Computed values

orthorhombic ordered TiGa0.25Al0.75 [Pmmm], +1.5% equibiaxial strain in (010)
functional: DFT (PBE)
remark: doubtful
strain energy per atom: 5.105 meV/atom

tetragonal RbYTiO4 [I4mm]
functional: DFT (PBEsol)
calculated density: 4.366 g/cm³
⟨d_NN⟩: 2.140 Å
a-axis lattice constant: 3.563 Å
lattice constant c: 17.16 Å
Y-site bond length averaged over the 8 nearest neighbours: 2.465 Å